{"compound": "Be3Al", "space_group": "P-6m2, hexagonal", "method": "r²SCAN", "remark": "doubtful: it relaxed to a cell whose proportions differ from the given one's by over 8%", "N(E) within ~0.2 eV of E_F [states/eV per atom]": 0.429, "Fermi-surface average of v_F [10⁵ m/s]": 7.019}
{"compound": "zinc tin nitride", "space_group": "P-6m2, hexagonal", "method": "r²SCAN+D3(BJ)", "N(E) within ~0.2 eV of E_F [states/eV per atom]": 0.237}
{"compound": "Au2Al", "space_group": "P63/mmc, hexagonal", "method": "GGA-PBEsol", "N(E) within ~0.2 eV of E_F [states/eV per atom]": 0.228}
{"compound": "VW2Si6", "space_group": "Fmmm", "method": "LAK", "N(E) within ~0.2 eV of E_F [states/eV per atom]": 0.287}
{"compound": "Ir2GeSi2", "space_group": "I4/mmm", "method": "GGA-PBEsol", "N(E) within ~0.2 eV of E_F [states/eV per atom]": 0.367}
{"compound": "MoReSe4", "space_group": "P-6m2, hexagonal", "method": "GGA-PBE", "N(E) within ~0.2 eV of E_F [states/eV per atom]": 0.611}
{"compound": "Ti2TaPd3Ge3", "space_group": "Amm2, orthorhombic", "system": "+3% (100) biaxial strain", "method": "LDA", "N(E) within ~0.2 eV of E_F [states/eV per atom]": 0.565}
{"compound": "Pt3PdZn4", "space_group": "Pmm2, orthorhombic", "system": "(001) in-plane biaxial strain of +2.25%, no out-of-plane cell relaxation", "method": "GGA-PBEsol", "N(E) within ~0.2 eV of E_F [states/eV per atom]": 0.243, "strain energy per atom [meV per atom]": 16.08, "avg. in-plane stress (+ = tension) [GPa]": 7.817}
{"compound": "Ta2O4Se", "space_group": "C2/m, monoclinic", "system": "under 6 GPa pressure", "method": "TPSS", "N(E) within ~0.2 eV of E_F [states/eV per atom]": 0.191}
{"compound": "WNBr", "space_group": "P-6m2, hexagonal", "method": "LDA", "N(E) within ~0.2 eV of E_F [states/eV per atom]": 0.693}
{"compound": "Fe3Co2Ni", "space_group": "P4/mmm, tetragonal", "system": "-2.4% (001) biaxial strain", "method": "GGA-PBEsol", "N(E) within ~0.2 eV of E_F [states/eV per atom]": 1.087, "spin polarization P close to the Fermi level [%]": -74.84, "maximum spin magnetic moment on a single atom [μ_B]": 2.702, "strain energy per atom [meV per atom]": 4.009}
{"compound": "Al4C2Si", "space_group": "R3m", "method": "r²SCAN+rVV10", "N(E) within ~0.2 eV of E_F [states/eV per atom]": 0.291}
{"compound": "Ba2ZrTaO6", "space_group": "P4/mmm", "system": "-2% uniaxial strain along [100]", "method": "GGA-PBE", "N(E) within ~0.2 eV of E_F [states/eV per atom]": 0.196, "strain energy per atom [meV per atom]": 5.529, "tension-positive uniaxial stress [GPa]": -6.118}
{"compound": "C15 ZrMn2", "space_group": "Fd-3m, cubic", "system": "non-spin-polarized", "method": "AM05", "N(E) within ~0.2 eV of E_F [states/eV per atom]": 1.818}
{"compound": "ZrVSi2", "space_group": "Pmc21, orthorhombic", "system": "using the ZrTiSi2 cell parameters", "method": "GGA-PBEsol", "N(E) within ~0.2 eV of E_F [states/eV per atom]": 0.724}
{"compound": "IrCo2", "space_group": "P-3m1", "system": "+2.4% uniaxial strain along [0001]", "method": "GGA-PBE", "remark": "not the ground state", "N(E) within ~0.2 eV of E_F [states/eV per atom]": 1.285, "Fermi-surface average of v_F [10⁵ m/s]": 3.126, "spin polarization P close to the Fermi level [%]": -21.44, "maximum spin magnetic moment on a single atom [μ_B]": 1.728}